Computed values

[r2SCAN] Co1 Fe1 Pd4 Si10 in C2/m (remark: doubtful): volume = 13.0 Å³ per atom